crystal  case  theory  remark  isotropic hyperfine parameter a for ¹¹B [MHz]  axial part b of the boron-11 hyperfine tensor (where A∥ = a + 2b) [MHz]
hexagonal boron nitride  boron–oxygen complex (B_N–O_N), at the measured lattice, charge 0, spin 1/2, about C1 symmetry, nucleus: B with 2 N at 1.44 to 1.46 Å and 1 B at 1.57 Å, 1.57 Å from the atom with the most spin  r²SCAN on HSE06 geometries  in a test radical the isotropic part was over 25% off the all-electron value  -14.7  4.28